Calculated properties

When trigonal Cr₂FeO₈Sr in P3̄m1 (+2% uniaxial strain along [11-20]) is calculated with HSE06, the net magnetic moment is 0.3 μB per atom.

When cubic Os₂SnZr in Fm3̄m is calculated with r2SCAN+SOC, the calculated band gap is 0.4 eV.

When CsRbOsO4 in I-4 is calculated with r²SCAN, the lattice constant a is 6.713 Å, the lattice constant c is 8.349 Å, the density is 4.172 g/cm³ and the mean distance to the nearest neighbour is 2.109 Å.

We ran BEEF-vdW on PbZnTe2 in P4/mmm and found that its volume is 29 Å³ per atom.

We ran AM05 on monoclinic BaSb₂Tl₄ in C2/m and found that its density of states within about 0.2 eV of the Fermi level is 0.404 states/eV per atom.

When RbKMoCl4Br2 in C2 (-1.2% uniaxial strain along [001]) is calculated with HSE06, the net magnetic moment is 0.2 μB per atom.

We ran SevenNet-0 (machine-learned potential) on tetragonal BBiOV in P4/nmm and found that its lowest optical phonon at the zone centre (negative if imaginary) is -310.1 cm⁻¹.

We ran PET-OMat-S (machine-learned potential) on rhombohedral AgAl₂CuHg₄ in R3̄m and found that its elastic constant C11 is 80.07 GPa, its elastic constant C12 is 66.81 GPa, its elastic constant C13 is 49.37 GPa, its elastic constant C33 is 55.06 GPa and its elastic constant C44 is -1.96 GPa.

We ran r2SCAN+SOC on monoclinic C₁₀H₁₀At₂N₂Pd in C2/m and found that its hole mass (harmonic mean over directions) is 1.534 m_e.

We ran PBEsol+DMFT on trigonal Mn₈Ta₃Zn in P3m1 and found that its largest lasting moment of a d shell in the paramagnet is 0.696 μB, its largest instantaneous moment of a d shell is 2.102 μB and its mass enhancement of the quasiparticles is 1.506.

We ran WC on Y3NiIn5 in P-62m and found that its calculated band gap is 0.0 eV.

We ran PET-OMat-S (machine-learned potential) on cubic Ba₂FeO₆Ru in Fm3̄m (-0.75% uniaxial strain along [111]) and found that its volume is 13 Å³ per atom.

When trigonal AgCo₈Ni in P3m1 is calculated with EAM (force field), the shear modulus (Hill average) is 56.97 GPa, the Young's modulus (Hill average) is 153.3 GPa, the elastic constant C11 is 238.6 GPa, the elastic constant C12 is 141.1 GPa, the elastic constant C13 is 108.6 GPa and the elastic constant C33 is 294.5 GPa.

We ran HSE06 on tetragonal Cr₂Ge₂Np in I4/mmm and found that its volume is 19 Å³ per atom.

When Pd4Ge in P4/nbm is calculated with r2SCAN+SOC, the volume is 16 Å³ per atom.

We ran LDA on Ir2Co2PtAl5 in C2/m (remark: doubtful: it includes the strain energy of another functional's geometry) and found that its formation energy is -0.8 eV per atom.